In [I4/mmm], body-centred tetragonal structure, in shear on (011) along [100], other stresses relaxed
functional: r²SCAN
remark: in r2SCAN the structure is unstable, or nearly so, even before it's strained; past the peak, where the crystal may have given way
d(In–In) (most elongated In–In bond, shear strain γ = 7.9%): 3.590 angstrom

beta-PbF2 (111), reaction Pb(HCOO)2* → Pb vacancy + Pb(HCOO)2(g) at a top Pb atom (originally bonded to 7 F), surface area of 1.35 nm² per cell
functional: HSE06-D3(BJ)//r2SCAN+rVV10
remark: not checked against measurements; may include a rearrangement of the surface; the vacancy's form may be peculiar to r2SCAN+rVV10
etch product desorption energy: 2.53 eV

gaseous RhCp(C2Me2), name: (2-butyne)(cyclopentadienyl)rhodium
functional: G0W0@ωB97X-D3(BJ)//ωB97X-D3(BJ)
remark: not checked against measurements
ionization energy of occupied level 13, counted from the highest, degenerate levels grouped: 14.2 eV
ionization energy of occupied level 14, counted from the highest, degenerate levels grouped: 14.4 eV
ionization energy of occupied level 15, counted from the highest, degenerate levels grouped: 14.6 eV
ionization energy of occupied level 16, counted from the highest, degenerate levels grouped: 15.9 eV
ionization energy of occupied level 17, counted from the highest, degenerate levels grouped: 17.6 eV
ionization energy of occupied level 18, counted from the highest, degenerate levels grouped: 18.0 eV

GaF3(01-12) with one added GaF3 unit, reaction Ga* + 3 F* + 3 HBr(g) → GaBr3(g) + 3 HF(g) at the added Ga atom (originally bonded to 6 F), 2.01 nm² cell
functional: ωB97M-V//r2SCAN+rVV10
remark: r2SCAN+rVV10 missed its lab check on which materials etch
overall reaction energy per removed atom: 1.21 eV

Si–N bond rupture upon H3PO4 attack on the silicon nitride model compound Si(NHSiH3)2(OH)-NHSiH3 in aqueous media, associative pathway, 3 additional explicit waters, etchant concentration 1 mol/L
functional: ωB97M-V/SMD//B3LYP-D4
remark: this method missed its lab check
relative electronic energy of the first intermediate (adduct, separated reactants = 0): -78.4 kJ mol⁻¹
electronic energy of TS2 (Si-N bond cleavage) relative to the separated reactants: -62.5 kJ mol⁻¹

H2 adsorbed on Al-terminated θ-CuAl2(001) precovered with 7.5 I per nm², 1.46 nm² cell
functional: optB88-vdW//rev-vdW-DF2
remark: the same calculation in rev-vdW-DF2 missed its lab check on clean surfaces; the surface itself rearranges; may include a further rebuilding of the surface
adsorption energy ΔE_ads (exothermic negative): -0.08 eV
weakening of adsorption relative to the clean surface (positive if weaker): -0.02 eV

tetragonal HfSiO4 [No. 141], vacancy–Al complex (V_O–Al_Si), charge-state-specific ground-state geometry
functional: DD-r2SCAN
remark: the supercell may bias an open shell's anisotropy; not checked against measurements
lowest principal elastic dipole moment at charge 0 (positive sign: defect expands the lattice): -0.2 eV
middle principal value of the elastic dipole tensor P_ij at q = 0 (positive = expands the crystal): 0.9 eV
largest principal value of the elastic dipole tensor in charge state 0 (positive for lattice expansion): 7.7 eV

Cu2Al3 [P-3m1], free-standing 0.61 nm diameter [0001] nanowire, 10 atoms per repeat, as Al6Cu4
functional: r²SCAN
remark: partly reconstructed from the ideal cut
average change in bond distances from the unrelaxed bulk cut to the optimized geometry: -1.0 %
maximum internuclear distance across the wire: 4.8 angstrom

InAlP2:Mg (P-4m2, [Mg] = 3.4×10²⁰ cm⁻³, 3.12% of Al sites), ordered alloy, neutral dopants in a periodic supercell, undoped r2SCAN lattice parameters, without SOC
functional: LAK on r2SCAN geometries
remark: not checked against measurements
rigid-band E_V − E_F of the undoped host at the same hole density: 0.142 eV
electronic density of states at E_F from the undoped band structure, held rigid with the same number of valence band holes: 4.5e+21 per eV per cm³

ordered Hf0.5Zr0.5O2 [No. 7], vacancy–W complex (V_Hf–W_Hf), ferroelectric orthorhombic phase with alternating (001) planes of Hf and Zr, q = -1, S = 1/2, near-C1 symmetry
functional: r2SCAN on HSE06 geometries
remark: this charge is never the stable one
N↑ − N↓ summed over all Hf atoms: -0.01 electrons
N↑ − N↓ summed over all O atoms: 1.02 electrons
N↑ − N↓ summed over all W atoms: 0.00 electrons
N↑ − N↓ summed over all Zr atoms: -0.01 electrons

monoclinic ZrO2 [P21/c], Au on Zr's site, net spin 1 μB at charge -2 and 0 μB at charge -3, in a metastable form at charge -3
functional: r²SCAN
remark: this method missed its lab check
(−2/−3) level relative to the valence band maximum: 2.99 eV
(−2/−3) level's depth below the conduction band minimum: 1.17 eV

C2H5 on the (0001) surface of ruthenium precovered with 2.0 CH2CHCHCH2 species per nm², in-plane cell area 1.02 nm²
functional: rev-vdW-DF2
shortest C–Ru bond length between adsorbate and surface: 2.18 angstrom
shortest H–Ru bond length between adsorbate and surface: 1.96 angstrom
longest carbon-hydrogen bond length in the adsorbate: 1.16 angstrom
r(C–C) within the adsorbate: 1.54 angstrom